Q: What does HSE06 hybrid DFT give for a MgCdZnSe$_{3}$(010) slab (space group Imm2) (film thickness 4.2 Å)?
A: The EA is 3.33 eV.

Task: estimate the DFT (PBEsol) result for NbPt$_{4}$Pd$_{2}$ (space group C2/m).
Answer: Debye temperature Θ$_{D}$ from the average sound velocity 318.4 K

Task: estimate the BEEF-vdW result for an ordered Mg$_{0.2}$Zn$_{0.8}$S$_{0.8}$Se$_{0.2}$(100) slab (space group Imm2) (film thickness 7.7 Å) (remark: doubtful: it includes the strain energy of another functional's geometry).
Answer: surface energy 0.48 J/m2

Q: What does r2SCAN+rVV10+SOC give for the (101) surface of Hg2SiTe4 (space group I-42m) (11.1 Å film) (remark: doubtful: it includes the strain energy of another functional's geometry)?
A: The surface energy is 0.26 J/m2.